## the gas-phase ligand exchange MoHCp(CO)3 + AlCl3 → MoCpCl(CO)3 + AlHCl2
ωB97M-V//ωB97X-D3(BJ) results
remark: not checked against measurements
heat of reaction ΔH at 298 K: 104.6 kJ/mol
Gibbs free energy of reaction at 100 °C and 1 bar: 102.7 kJ/mol
Gibbs free energy of reaction at 200 °C and 1 bar: 102.2 kJ/mol
Gibbs free energy of reaction at 300 °C and 1 bar: 101.7 kJ/mol
Gibbs free energy of reaction at 400 °C and 1 bar: 101.2 kJ/mol

## vapor-phase reaction of SiH$_{3}$N(CH$_{3}$)$_{2}$ with Ga(CH$_{3}$)$_{3}$ to form SiH$_{2}$(CH$_{3}$)(N(CH$_{3}$)$_{2}$) and GaH(CH$_{3}$)$_{2}$
CCSD(T)//ωB97X-D3(BJ) results
remark: not checked against measurements
heat of reaction ΔH at 298 K: -9.9 kJ/mol

## gas-phase formation of Mo(CH$_{3}$O)F$_{4}$ and HF from MoF$_{5}$ and CH$_{3}$OH by protonolysis
PBE0-D3(BJ)//ωB97X-D3(BJ) results
remark: the same calculation in ωB97M-V missed its lab check on transition metals' reaction enthalpies
heat of reaction ΔH at 298 K: -30.8 kJ/mol

## insertion reaction AlF$_{3}$ + SiHCl → Al(SiHClF)F$_{2}$ in the gas phase
CCSD(T)//ωB97X-D3(BJ) results
heat of reaction ΔH at 298 K: -140.8 kJ/mol

## gas-phase formation of Sn(CH$_{3}$O)$_{4}$ and CH$_{4}$ from Sn(CH$_{3}$O)$_{3}$(CH$_{3}$) and CH$_{3}$OH by protonolysis
r2SCAN-D4//ωB97X-D3(BJ) results
heat of reaction ΔH at 298 K: -28.8 kJ/mol

## gas-phase oxidative addition Ru(acac)2(CO) + HI → RuH(acac)2I(CO), acac: acetylacetonate
ωB97M-V//ωB97X-D3(BJ) results
remark: this method missed its lab check on transition metals' reaction enthalpies; a species has a lower, rearranged form
heat of reaction ΔH at 298 K: 0.4 kJ/mol
Gibbs free energy of reaction at 100 °C and 1 bar: 56.2 kJ/mol
Gibbs free energy of reaction at 200 °C and 1 bar: 71.5 kJ/mol
Gibbs free energy of reaction at 300 °C and 1 bar: 86.9 kJ/mol
Gibbs free energy of reaction at 400 °C and 1 bar: 102.2 kJ/mol

## gas-phase protolysis Ru(acac)2(CO)2 + CH3CH(CH3)OH → Ru(CH3CH(CH3)O)(acac)(CO)2 + Hacac, Hacac: acetylacetone (enol), acac: acetylacetonate
PBE0-D3(BJ)//ωB97X-D3(BJ) results
remark: the same calculation in ωB97M-V missed its lab check on transition metals' reaction enthalpies
heat of reaction ΔH at 298 K: 124.8 kJ/mol

## ligand redistribution MoHCl$_{4}$(g) + BH$_{3}$(g) → MoH$_{2}$Cl$_{3}$(g) + BH$_{2}$Cl(g)
ωB97M-V//ωB97X-D3(BJ) results
remark: not checked against measurements
heat of reaction ΔH at 298 K: -60.9 kJ/mol
Gibbs free energy of reaction at 100 °C and 1 bar: -71.5 kJ/mol
Gibbs free energy of reaction at 200 °C and 1 bar: -74.6 kJ/mol
Gibbs free energy of reaction at 300 °C and 1 bar: -77.6 kJ/mol
Gibbs free energy of reaction at 400 °C and 1 bar: -80.8 kJ/mol